DFT results

Nb2WVS8 (Pmm2) was studied in r²SCAN+D3(BJ), where its calculated band-gap energy equals 0.00 eV.

Within HISS, the neutral point defect V_{Ca} in a sheet of CaPS3 (40-atom supercell) (remark: doubtful) is found to have an ionisation energy of 7.54 eV.

Within TASK, Cs2PdS2 (Immm, No. 71) is found to have a calculated max. energy gap near EF of 1.530 eV and a calculated HOMO-LUMO gap of 1.530 eV.

SrCa2Zn5Ga4 (C2, No. 5) was studied in HSE06, where its atomic volume equals 20.0 A^3/atom.

The (110) surface of Rb2AgNiF6 (Fm-3m) (5.9 Å film) was studied in PBEsol, where its net magnetic moment μ equals 0.10 μB per atom.

BaSrTe2 (R3m, No. 160) was studied in PBEsol+D3(BJ), where its me* equals 0.45 m_e.

Within HISS, the (001) facet of Pd4Ag (Immm, No. 71) (slab thickness = 20.8 Å) is found to have an electron work function of 5.14 eV.

Within SOGGA, the point defect N_{O} in MgCdZn2O4 (I-4, No. 82) (1 of 16 replaced) is found to have a calculated HOMO-LUMO gap of 0.000 eV.

A neutral Zr vacancy (site 2 of 2) in Zr4C2SbS (P-6m2) (32-atom cell) was studied in r2SCAN, where its average outward breathing displacement of the defect's nearest neighbours equals 0.136 Å and its maximum change in position of a host atom equals 0.137 Å.

A neutral As interstitial in In4GaAs3Sb2 (Cm) (30-atom cell) was studied in LDA, where its calculated HOMO-LUMO gap equals 0.000 eV.

Ta3Nb2Pt (Cmmm) was studied in MACE-MPA-0 (machine-learned potential), where its atomic volume equals 17.7 A^3/atom.

The neutral point defect Zr_{i} in Na2MnZrSe4 (P2/m, No. 10) (32-atom supercell) was studied in PBEsol (remark: not the ground state; doubtful: the moment doesn't fit the electron count, so bands are partly filled on this k-mesh), where its D(E) averaged from about 0.4 eV below to about 0.4 eV above EF equals 0.295 states/eV per atom, its spin polarization ratio near the Fermi energy equals -25.27 %, its M_tot per cell equals 16.5 Bohr magnetons and its highest spin magnetic moment among all atomic sites equals 4.255 Bohr magnetons.